1. SiSn [P-3m1], +1% [11-20] uniaxial strain: hybrid DFT (HSE06) average volume per atom 27.2 Å³/atom